{"formula": "bare Mo(110)", "case": "reaction MoO2(acac)2 → MoO(acac)2* + O* (MoO2(acac)2 = bis(acetylacetonato)dioxomolybdenum) at a full inhibitor layer of acetylacetone (enol) (bound by Hacac → C5H7O2* + ½ H2; 3.3 per nm²), 1.54 nm² cell", "xc": "rev-vdW-DF2//r²SCAN+rVV10", "remark": "not checked against measurements; the inhibitors move aside, over an unknown barrier", "ΔE_r for forming the adsorbed products from the non-interacting reactants [eV]": -0.11}
{"formula": "clean Ru(0001) surface", "case": "reaction [C5H7O2]* + Ru(cymene)(chd) → [C5H7O2]Ru(cymene)* + chd (Ru(cymene)(chd) = (1,3-cyclohexadiene)(p-cymene)ruthenium) at a full inhibitor layer of acetylacetone (enol) (bound by Hacac → C5H7O2* + ½ H2; 2.5 per nm²), less one molecule per cell,, slab cell with a surface area of 1.57 nm²", "xc": "optB88-vdW//r²SCAN+rVV10", "remark": "not checked against measurements; a spectator ligand has slipped on or left its metal; other bonds change too", "ΔE_r for non-interacting reactants going to non-interacting products [eV]": -0.06}